Simulation summary

* PdIn3 [Pnma]: r2SCAN meta-GGA ε′(633 nm) -20, imaginary relative permittivity (2nk) at 633 nm 28
* C12H8O2S [P21]: r²SCAN+rVV10 bulk modulus K 11 GPa